formula & symmetry & system & functional & mean nearest-neighbour (NN) distance of gallium for a coordination number of 10 [Å] \\
\hline
Ni4AlGaSi2Ge4 & P1, #1 & 2 + 2 superlattice & DFT-r2SCAN & 2.647 \\